At the rev-vdW-DF2 level, MoO(C6H6) on Mo(111) (remark: this method missed its lab check) shows a formation energy (reference phases: Mo(s), CH4(g), H2O(g), H2(g)) of 2.81 eV.
According to rev-vdW-DF2, Ru(cyclo[CCHCHCHCH])/Ru(10-11) (remark: this method missed its lab check) has a formation energy with Ru(s), CH4(g) and H2(g) as reference states of 4.81 eV.